Computed values

rhombohedral arsenic(III) telluride, freestanding sheet, N = 3 layers
functional: HSE06+D3
electron effective mass: 0.06 m_e